Q: What does MACE-MPA-0 (machine-learned potential) give for tetragonal Sn3GeO8 (space group I-42m)?
A: The volume is 11 Å³ per atom.